[r2SCAN on r2SCAN+rVV10 geometries] adsorbate-free Cu (111) facet, O atom (in C5CrO5; bonded to C; one of 5 alike) of reacted Cr(CO)6 (split into C5CrO5 (on Cu) and CO (on Cu)), surface coverage 1.14 nm⁻² (remark: other products may be lower): ground-state QTAIM charge of O = -1.16 e, Bader charge of O with the core hole (hole charge included) = -0.74 e, increase in the adsorbate's Bader electron population with the core hole (an overestimate of the charge transfer) = 0.78, spread of initial-state O 1s binding-energy shifts over like sites (maximum minus minimum) = 0.07 eV
[HSE06 on r2SCAN geometries] amorphous mixed oxide of indium, gallium and zinc in the atomic proportions 1:1:2, O atom (bonded to 4 Zn at 1.90 to 1.97 Å), pristine structure from quench run 3 (remark: such values missed their lab check; a learned potential made the glass): ¹⁷O quadrupolar coupling constant C_Q = -2.62 MHz
[r2SCAN ΔSCF] wurtzite zinc oxide, vacancy–Ag complex (VO–AgZn), charge -1, atom: Zn with 3 O at 2.00 to 2.02 Å and 1 Ag at 2.55 Å, 1.8 Å from the defect (remark: such values missed their lab check, which had only other elements): ΔBE(Zn 2p) vs. defect-free bulk = -0.19 eV, initial-state contribution to the Zn 2p core-level shift relative to the perfect crystal = 0.37 eV, core-hole screening component of the zinc 2p XPS chemical shift vs. the defect-free crystal = -0.56 eV
[transition-state theory on HSE06-D3(BJ)//r2SCAN+rVV10] SiOCH, modeled as methylated amorphous SiO2 with 2.8 Si-CH3 and 1.4 OH per nm², methanethiol adsorbed, A = 1.45 nm², P = 10 Pa (remark: not checked against measurements; one patch of a glass that a learned potential made; the slab may have a lower form): log10 θeq of the intact molecule at 250 °C, neglecting reactions = -6.1
[HSE06] monoclinic HfO2 (space group P21/c), interstitial W: shortest W–O separation, defect charge 0 = 2.10 Å
[HSE06] wurtzite gallium nitride, B–B complex (BGa–BGa), charge +1, spin 1/2, about C1 symmetry, nucleus: Ga with 4 N at 1.94 to 2.00 Å, 3.26 Å from the atom with the most spin (remark: the isotropic part lacks core polarization): smallest-magnitude principal value of the ⁶⁹Ga hyperfine tensor = -7.94 MHz, gallium-69 hyperfine parameter along the principal axis of second-strongest coupling = -9.54 MHz, gallium-69 hyperfine parameter along the principal axis of strongest coupling = -10.3 MHz
[r2SCAN+rVV10] one Mo atom on free-standing pristine monolayer 1H-MoS2, where it lands: Mo Bader charge = 0.92 e, m_Hirshfeld(Mo) = 2.90 μ_B, total magnetization = 4 μ_B, shortest molybdenum–sulfur distance = 2.27 Å, d_min(Mo-Mo) = 2.82 Å
[r2SCAN-D4//ωB97X-D3(BJ)] the gas-phase dissociative electron attachment e⁻ + OsMe2 → OsMe⁻ + CH3 (remark: not checked against measurements; a ground state's spin is unsure): thermochemical threshold at 0 K = 1.63 eV
[rev-vdW-DF2] F atom adsorbed on the Al-terminated Al3Ta(110) surface: ΔE_ZPE upon adsorption = 0.04 eV, net adsorbate charge (Bader partitioning of the electron density) = -0.98 e, ΔΦ upon adsorption (1 adsorbate per 1.4 nm²) = 0.13 eV, highest harmonic vibrational frequency of the adsorbate = 358 cm-1
[RPBE//rev-vdW-DF2] an adlayer of OH on Ni/Si-terminated NiSi(010) (axes b < a < c), 1.16 nm² cell (remark: not checked against measurements): mean energy of formation per adsorbate from H2O(g) and H2(g) at 0.9 per nm² = -0.85 eV, mean energy of formation per adsorbate from H2O(g) and H2(g) at 6.9 per nm² = -0.98 eV
[r2SCAN-D4//ωB97X-D3(BJ)] the gas-phase ligand exchange CoCp2 + AlCl3 → CoCpCl + AlCpCl2 (remark: not checked against measurements): ΔHr(T = 298 K) = 93.8 kJ mol⁻¹
[GGA-PBEsol] zinc- and oxygen-doped cubic rocksalt GaN (8.33% of cation sites and 8.33% of anion sites, respectively), zero stress, one Ga44Zn4N44O4 special quasirandom structure (SQS) (remark: the same calculation in r2SCAN+rVV10 missed its lab check): energy above the wurtzite phase = 781.2 meV per formula unit
[HSE06 on r2SCAN geometries] InGaZnO4 (amorphous), O atom (neighbours Ga at 1.83 Å (which has 4 O), Zn at 1.91 Å (3 O), In at 2.03 Å (3 O); 2.98 Å from the defect) at an O vacancy holding one H (charge 0; as H on metal; the missing O was bonded to 3 In and 1 Zn; nearest metals In at 2.1 Å, Zn at 2.3 Å, In at 2.5 Å, In at 2.8 Å and Ga at 3.0 Å) (remark: not checked against measurements; a learned potential made the glass; this form is never the stable one in HSE06): ¹⁷O a_iso = -39.3 MHz, ¹⁷O hyperfine principal value (smallest in magnitude) = -26.9 MHz, principal value of A(¹⁷O) with the second-largest magnitude = -27.0 MHz, largest-magnitude ¹⁷O A-tensor principal component = -64.0 MHz
[GGA-PBEsol] rhodium (space group Fm-3m, #225), open [11-2] step on the (111) surface, unreconstructed monatomic step, vicinal (243) surface, terrace width 8.0 Å, Rh atom with coordination number 10 (cutoff 3.20 Å): outward relaxation perpendicular to the vicinal surface relative to the bulk-terminated position = 0.03 Å, average change from bulk in the lengths of bonds to neighboring atoms = -0.2 %, centroid of the occupied d-projected DOS with respect to EF = -2.73 eV
[r2SCAN-D4//PBE0-D3(BJ)] gas-phase reaction Bi(NMe2) → Bi + NMe2 (remark: not checked against measurements; a ground state's spin is unsure): DH_298 (bond dissociation enthalpy) = 131.8 kJ mol⁻¹
[LAK + Boltzmann transport with a constant relaxation time] BaAg2Ge2 (space group I4/mmm, #139), geometry optimized at the r²SCAN level (remark: the same calculation in r2SCAN missed its lab check on Hall coefficients for a constant mean free path): ordinary Hall coefficient for B ∥ a and ωcτ ≪ 1 at 295 K (RH < 0 for electrons) = 0.111 ×10⁻¹⁰ m³/C, low-field ordinary Hall coeff. (295 K, B ∥ c, n-type negative) = -0.485 ×10⁻¹⁰ m³/C, directional mean of the ordinary Hall coefficient for ωcτ ≪ 1 at 295 K (RH < 0 for electrons) = -0.087 ×10⁻¹⁰ m³/C
[transition-state theory on rev-vdW-DF2//r2SCAN+rVV10] bare (110) face of tungsten, tricarbonyl(cycloheptatriene)molybdenum adsorbed on a full inhibitor layer of (dimethylamino)trimethylsilane (bound by SiMe3(NMe2) → SiC5H14N* + ½ H2; 2.0 per nm²), less one molecule per cell,, A = 1.48 nm² per cell (remark: not checked against measurements; the adsorbed molecule has taken so much charge that it has all but reacted; with estimated vibrations): Arrhenius activation energy of molecular desorption at 250 °C = 5.49 eV, log10(k_des/s⁻¹) for molecular desorption at 150 °C = -43.8, log10(k_des/s⁻¹) for molecular desorption at 250 °C = -31.2, log10(k_des/s⁻¹) for molecular desorption at 350 °C = -22.8
[LAK on r2SCAN geometries] amorphous mixed oxide of indium, gallium and zinc in the atomic proportions 1:2:1, O atom (bonded to 2 In and 1 Ga; 2.53 Å from the defect) at interstitial H (charge -1; as a hydroxyl; nearest metals In at 2.6 Å, Ga at 2.6 Å, In at 2.6 Å, Ga at 2.9 Å and Ga at 3.3 Å) (remark: such values missed their lab check; a learned potential made the glass; metals trap two of the electrons, and in HSE06 such forms are almost never as stable as charge +1; includes a lasting rearrangement of the glass): ¹⁷O quadrupolar coupling constant C_Q = 4.32 MHz
[r2SCAN-D4//ωB97X-D3(BJ)] the gas-phase dissociative electron attachment e⁻ + SiH3O → SiH3⁻ + O, parent molecule: siloxy radical (remark: not checked against measurements): thermochemical threshold at 0 K = 3.34 eV
[transition-state theory on optB88-vdW//r2SCAN+rVV10] OH-terminated amorphous TiO2 (4.1 OH nm⁻²), reaction O-H* + Mo(NtBu)2(NMe2)2 → O-Mo(NtBu)2(NMe2)* + HNMe2 (Mo(NtBu)2(NMe2)2 = bis(tert-butylimido)bis(dimethylamido)molybdenum), A = 1.46 nm², P = 10 Pa (remark: not checked against measurements; one patch of a glass that a learned potential made; with estimated vibrations): Arrhenius activation energy for desorption of the gaseous product at 250 °C = 1.57 eV, log10[k_des(product) (s⁻¹)] at 250 °C = 1.9
[r2SCAN-D4//PBE0-D3(BJ)] gaseous MoCl4(thf)2, thf: tetrahydrofuran: broken-symmetry (BS) singlet energy referenced to the triplet = 30.6 kJ mol⁻¹
[a collision-limit estimate on ωB97M(2)//PBE0-D3(BJ) with Lindemann falloff] the gas-phase reaction CH3N(CH3)CH2C(CH3)O → CH3N(CH2)CH3 + CH3CO (remark: not checked against measurements): common logarithm of an upper bound to k in s⁻¹ at 300 °C, N2 bath gas at 100 Pa = -8.3
[scalar-relativistic Hartree-Fock] an isolated pair of neutral Mo and Tl atoms, lowest electronic state found, head-on collision, by centre-of-mass energy (remark: not checked against measurements): distance of closest approach at 300 eV = 0.991 Å, distance of closest approach at 1000 eV = 0.744 Å, distance of closest approach at 3000 eV = 0.542 Å
[GGA-PBEsol] β-phase Si3N4 (0001) surface with areal densities of 6.0 NH2/nm² and 6.0 NH/nm², band of the twist of NH2 bonded to Hf and Si (mixed with the rock of NH2 bonded to Hf and Si; the lower in wavenumber of 2 such; one mode per cell) at the reacting site after the step N-HfCl3* + NH3 → N-HfCl2(NH2)* + HCl (earlier: HfCl4 binds at N-H and loses Cl as HCl), in-plane cell area of 1.5 nm² (remark: not checked against measurements; the product may have lower forms; rough, from few k-points): integrated IR absorption intensity per cell, summed over both in-plane polarisations = 35 km/mol
[r²SCAN] wurtzite GaN alloyed with Zn at 2.08% of the metal sites and O at 2.08% of the non-metal sites, 0 GPa, Ga47ZnN47O quasirandom supercell, single configuration, one polar domain (remark: not checked against measurements): piezoelectric tensor element e33 = 0.74 C/m², piezoelectric tensor element e31 = -0.41 C/m², piezoelectric tensor element e15 = -0.28 C/m², piezoelectric modulus e31,f of a laterally clamped film = -0.58 C/m²
[r2SCAN+rVV10] AlMe2(OiPr) adsorbed on bare cubic TaN(100), distorted, molecularly adsorbed at 0.65 per nm² (remark: the thin slab distorts; the surface is metastable, as it has a lower form): largest Δr(C–O) upon adsorption = 0.028 Å
[r2SCAN on r2SCAN+rVV10 geometries] a free-standing (011) film of 8 cation layers cut from polar orthorhombic (Pca21) ZrO2, polar axis c, with 1 × (OH⁻ added on the positive face and H⁺ added on the negative face) per 38 Å² cell (remark: not checked against measurements): surface formation energy (mean of both faces, relative to the crystal and free H2O at 0 K) = 1.13 J/m^2, energy with respect to the bulk monoclinic (P21/c) phase and isolated H2O at 0 K = 382.6 meV per cation, ΔE_bulk of the parent phase relative to the m-phase (P21/c) = 50.0 meV per cation
[PBEsol ΔSCF on HSE06 geometries] Si4O5N2 on Si(001), Si atom (bonded to 1 O at 1.65 Å and 3 Si at 2.32 to 2.36 Å; 3.7 Å from the defect's centre; 2.5 Å into the Si from the interface) at an N vacancy (charge 0; spin moment 1 μB; 1.0 Å into the amorphous Si4O5N2 from the interface) in a stack (remark: atoms' shifts narrowly missed their lab check; one small model of the interface; atoms move off their sites; the frozen core made Si's shifts 12% too large in test molecules): Si 2p initial-state shift with respect to the average binding energy in the interior of the silicon without the defect = 0.19 eV, ΔBE(Si 2p), final-state term, w.r.t. mean line inside defect-free Si = 0.19 eV
[GGA-PBEsol] zinc-blende aluminum phosphide, Zr substitutional on Al (ZrAl), defect charge of +1 (remark: from a small supercell, whose images affect the defect strongly): Zr self-force constant (same in all directions) = 13.7 eV/Å²
[a collision-limit estimate on CCSD(T)//PBE0-D3(BJ)] the gas-phase reaction Si(OMe)3(OCH2CF3) → Si(OMe)3 + OCH2CF3 (remark: not checked against measurements): upper-bound log10 k(p→∞) at 200 °C, with k in s⁻¹ = -38.9, upper-bound log10 k(p→∞) at 300 °C, with k in s⁻¹ = -28.6, upper-bound log10 k(p→∞) at 400 °C, with k in s⁻¹ = -21.3
[HSE06 on r2SCAN geometries (VASP)] Ge (space group Fd-3m), P on Ge's site at the coherent twin boundary on (111), charge 0, with its carrier, as in a heavily doped crystal, relative to its site in the bulk (remark: not checked against measurements; the cell has little or no gap): segregation energy in a hexagonally stacked layer 1.2 Å from the fault centre = -0.031 eV, site energy at 2.1 Å from the fault center (cubic stacking) = -0.037 eV
[r2SCAN + SOC + Boltzmann transport with a constant relaxation time] Ru7B3 (space group P63mc), r2SCAN structure (remark: the same calculation in r2SCAN missed its lab check on Hall coefficients for a constant mean free path): ordinary Hall coefficient for B ∥ a and ωcτ ≪ 1 at 295 K (RH < 0 for electrons) = 4.86 ×10⁻¹⁰ m³/C, low-field ordinary Hall coeff. (295 K, B ∥ c, n-type negative) = 8.62 ×10⁻¹⁰ m³/C, directional mean of the ordinary Hall coefficient for ωcτ ≪ 1 at 295 K (RH < 0 for electrons) = 6.11 ×10⁻¹⁰ m³/C